Simulation summary

crystal  symmetry  system  functional  result
orthorhombic GeSiO4  Cmmm, orthorhombic  +1% biaxial strain in the (001) plane  SevenNet-l3i5+D3(BJ) (machine-learned potential)  cell volume per atom 8.8 A^3/atom
tetragonal Sc2O2Se  I4/mmm, tetragonal  -  MACE-MPA-0 (machine-learned potential)  stiffness matrix element C44 4.15 GPa; νH 0.342